Simulation summary

tetragonal Ti-Os-Pd compound Ti2OsPd (space group P4/mmm)
functional: GGA-PBE
E_f: -0.58 eV/atom

cubic Sr-Sn compound SrSn2 (space group Fd-3m)
functional: GGA-PBE
E_f: -0.16 eV/atom

orthorhombic Sr2ZnP2 (strontium zinc phosphide) (space group Cmc2_1)
functional: GGA-PBE
E_f: -0.96 eV/atom

rhombohedral RbNaRu2O6 (rubidium sodium ruthenium oxide) (space group R3)
functional: r²SCAN
E_f: -1.39 eV/atom

tetragonal HLuO (space group P4/nmm)
functional: r²SCAN
E_f: -2.33 eV/atom

trigonal BCl2Hf2 (space group P-3m1)
functional: r2SCAN+rVV10
E_f: -1.62 eV/atom

KCdAs (space group P63/mmc)
functional: HSEsol
E_f: -0.46 eV/atom

orthorhombic Nb-Mo-Pt compound Nb2MoPt (space group Ama2)
functional: r²SCAN
E_f: -0.35 eV/atom

zircon-type O4SiTi
functional: r²SCAN
E_f: -3.05 eV/atom

tetragonal YOs2Ge2 (yttrium osmium germanide) (space group I4/mmm)
functional: r²SCAN
E_f: -0.43 eV/atom

monoclinic NaCuF3 (sodium copper fluoride) (space group C2/c)
functional: r²SCAN
E_f: -2.30 eV/atom

K3BiTe3 (space group P213)
functional: r2SCAN+rVV10
E_f: -0.95 eV/atom

orthorhombic NiZnGe (nickel zinc germanide) (space group Pnma)
functional: r²SCAN
E_f: -0.19 eV/atom

Cs2U2O7 (space group C2/m)
functional: r2SCAN+U
E_f: -2.98 eV/atom
lab value: formation enthalpy = -3220 kJ/mol (298.15 K)

tetragonal NaInSn2Sb4 (sodium indium tin antimonide) (space group I-4)
functional: r²SCAN
E_f: -0.09 eV/atom

orthorhombic KCuMnS2 (potassium copper manganese sulfide) (space group Imma)
functional: GGA-PBE
E_f: -0.76 eV/atom

tetragonal Mg-In compound Mg5In (space group P4/mmm)
functional: r²SCAN
E_f: -0.07 eV/atom

tetragonal K4BeP2 (potassium beryllium phosphide) (space group I4/mmm)
functional: r2SCAN+rVV10
E_f: -0.41 eV/atom

tetragonal CsTlHfO3 (cesium thallium hafnium oxide) (space group I4mm)
functional: HSE
E_f: -2.29 eV/atom

tetragonal KTcN2 (potassium technetium nitride) (space group P4_12_12)
functional: r2SCAN+rVV10
E_f: -0.32 eV/atom

Zr5Sn3P (space group P63/mcm)
functional: LDA
E_f: -0.95 eV/atom

Ruddlesden-Popper Fe2O7Sr3
functional: r²SCAN
E_f: -2.43 eV/atom

tetragonal IOTm (space group P4/nmm)
functional: GGA-PBE
E_f: -2.74 eV/atom

orthorhombic C7H4NCl (space group Pmm2)
functional: r2SCAN+D4
E_f: 0.23 eV/atom